PbF2 in Fm-3m, +2.4% biaxial strain in the (001) plane
functional: SCAN
hole effective mass mh* harmonically averaged over directions: 3.247 m_e
elastic strain energy: 6.516 meV per atom
mean in-plane normal stress in the tension-positive convention: 2.844 GPa

Ge4SSe2Te in Pm, -1% biaxial strain in the (001) plane
functional: rev-vdW-DF2
hole effective mass mh* harmonically averaged over directions: 0.470 m_e
elastic strain energy: 1.547 meV per atom
mean in-plane normal stress in the tension-positive convention: -0.951 GPa

AlIn4P5 in Imm2, No. 44, -2.4% biaxial strain in the (100) plane
functional: rVV10
hole effective mass mh* harmonically averaged over directions: 0.168 m_e

Ga6PAs5 in P3m1
functional: DFT (PBE)
hole effective mass mh* harmonically averaged over directions: 0.072 m_e

Al4N3P in P-6m2, No. 187
functional: r2SCAN+D3(BJ)
hole effective mass mh* harmonically averaged over directions: 1.678 m_e

MgO6Sn3Zn2 in Pm, No. 6
functional: PBE+D3(BJ)
remark: doubtful
hole effective mass mh* harmonically averaged over directions: 1.466 m_e

As2MgSi in Pna2_1, No. 33
functional: DFT-LDA
hole effective mass mh* harmonically averaged over directions: 0.288 m_e

GeSe, sheet, +1.5% biaxial strain in its plane
functional: WC
hole effective mass mh* harmonically averaged over directions: 0.282 m_e

Ca2F2O in Cmmm, No. 65
functional: PBE+D3
remark: doubtful
hole effective mass mh* harmonically averaged over directions: 2.697 m_e

Cs2F4Hg in I4/mmm, No. 139, at 2 GPa
functional: PBE+D4
hole effective mass mh* harmonically averaged over directions: 0.815 m_e

AgAlO2 in P63/mmc, +1.5% biaxial strain in the (0001) plane, other dimensions held
functional: r2SCAN meta-GGA
remark: doubtful
hole effective mass mh* harmonically averaged over directions: 2.224 m_e

BaCaO8W2 in I-4, No. 82, on the lattice of BaSrW2O8
functional: DFT (PBEsol)
remark: doubtful
hole effective mass mh* harmonically averaged over directions: 2.598 m_e

GeO7SiY2 in Cm, No. 8
functional: WC
hole effective mass mh* harmonically averaged over directions: 2.866 m_e

Al3GaO6 in Cm, No. 8, +2.4% shear strain between [100] and [010]
functional: DFT (PBEsol)
hole effective mass mh* harmonically averaged over directions: 4.000 m_e
elastic strain energy: 1.976 meV per atom
stress in shear: 2.724 GPa

AgBiP2Se6, sheet, -1.5% biaxial strain in its plane
functional: revPBE+D3(BJ)
hole effective mass mh* harmonically averaged over directions: 1.203 m_e

AlGaN2 in P3m1, No. 156
functional: LAK
hole effective mass mh* harmonically averaged over directions: 0.728 m_e